First-principles data

With GGA-PBEsol, we obtain for RuTi3 [Immm] a formation enthalpy of -0.40 eV per atom.
With HSE06 hybrid DFT, we obtain for NbTiSi4(100) surface [C2/m] (d_slab = 6.8 Å) (remark: doubtful: it includes the strain energy of another functional's geometry) a specific surface energy of 1.69 J/m2.
With GGA-PBEsol, we obtain for neutral carbon at an interstitial site (C_i) in RhRu2 [P-3m1] (54-atom host supercell) a density of states within about 0.4 eV of the Fermi energy of 1.001 states/eV per atom.
Calculations on a silver substitutional on silicon (Ag_Si) in monoclinic Cu2SiS3 [Cc] (1 of 6 replaced) with SevenNet-l3i5 (machine-learned potential) yield an energy of substitution of 1.79 eV.